rev-vdW-DF2 run on cyclic adsorbate cyclo[CCCH2CH2CH(O)CCHCH2] on an Ir(211) slab finished: shortest bond from adsorbate O to surface Ir = 1.96 Å, shortest bond from adsorbate C to surface Ir = 2.05 Å, O-C bond length within the adsorbate = 1.44 Å, longest C-C bond length within the adsorbate = 1.56 Å